DFT results

We ran rev-vdW-DF2 on Al2As2Na in R-3m and found that its resistivity times mean free path, ρλ (along c) is 116.9 10⁻¹⁶ Ω m².
We ran PBEsol on PtCu2Al3 in P4/mmm (on the lattice of NiCu2Al3) and found that its resistivity times mean free path, ρλ (along c) is 16.01 10⁻¹⁶ Ω m².
We ran PBEsol on CaCo2Ge2 in I4/mmm and found that its resistivity times mean free path, ρλ (along c) is 13.27 10⁻¹⁶ Ω m².
When PdTe2 in P-3m1 is calculated with rev-vdW-DF2 (remark: doubtful), the resistivity times mean free path, ρλ (along c) is 15.00 10⁻¹⁶ Ω m².
We ran PBE on AgAl3 in P4/mmm and found that its resistivity times mean free path, ρλ (along c) is 10.35 10⁻¹⁶ Ω m².
We ran PBE on TiCoAl2 in R3m and found that its resistivity times mean free path, ρλ (along c) is 11.01 10⁻¹⁶ Ω m².
When BiNi2Sn in P-6m2 is calculated with PBEsol, the resistivity times mean free path, ρλ (along c) is 15.90 10⁻¹⁶ Ω m².
When Al3CuNiRu in P3m1 is calculated with PBEsol, the resistivity times mean free path, ρλ (along c) is 9.672 10⁻¹⁶ Ω m².
We ran PBE on LuOs2Si2 in I4/mmm (in the unit cell of LaOs2Si2) and found that its resistivity times mean free path, ρλ (along c) is 10.05 10⁻¹⁶ Ω m².
When CNNb3 in R3m (in the unit cell of Zr3CN) is calculated with PBEsol, the resistivity times mean free path, ρλ (along c) is 8.339 10⁻¹⁶ Ω m².
We ran PBEsol on CoCuAl3 in P3m1 and found that its resistivity times mean free path, ρλ (along c) is 24.08 10⁻¹⁶ Ω m².
We ran PBE+D3(BJ) on CdI2-type Te2Ti and found that its resistivity times mean free path, ρλ (along c) is 47.77 10⁻¹⁶ Ω m².
We ran PBEsol on HfN3NbTa in I4mm and found that its resistivity times mean free path, ρλ (along c) is 13.72 10⁻¹⁶ Ω m².
We ran PBE on NiCuAl2 in R3m (on the lattice of AgCuAl2) and found that its resistivity times mean free path, ρλ (along c) is 11.76 10⁻¹⁶ Ω m².
When CHfN2Ti2 in P3m1 (in the unit cell of HfZr2CN2) is calculated with PBEsol, the resistivity times mean free path, ρλ (along c) is 15.73 10⁻¹⁶ Ω m².
When CN2Ti2V in P-3m1 is calculated with PBE (remark: doubtful), the resistivity times mean free path, ρλ (along c) is 11.27 10⁻¹⁶ Ω m².